First-principles data

Cu₂K₂O₆Te in C2/m
functional: r2SCAN+U
electric field gradient Vzz at K: -5.42 ×10²¹ V/m²
EFG asymmetry (K): 0.00
unsigned quadrupole coupling constant (QCC) of K: 7.90 MHz
max. NQR freq. (K): 3.95 MHz
electric field gradient Vzz at Cu: -15.3 ×10²¹ V/m²
EFG asymmetry (Cu): 0.18

InSe (indium selenide) in Pnnm
functional: r2SCAN+rVV10
electric field gradient Vzz at In: -15.8 ×10²¹ V/m²
EFG asymmetry (In): 0.18
unsigned quadrupole coupling constant (QCC) of In: 295 MHz
max. NQR freq. (In): 49.0 MHz
electric field gradient Vzz at Se: -9.83 ×10²¹ V/m²
EFG asymmetry (Se): 0.80